In₄Ga₃P₆Sb [R3m] / r2SCAN / heat of formation: -0.35 eV atom⁻¹
Mo₂ReS₄Se₂ [P3m1] / optB88-vdW (remark: doubtful: it includes the strain energy of another functional's geometry) / heat of formation: -0.75 eV atom⁻¹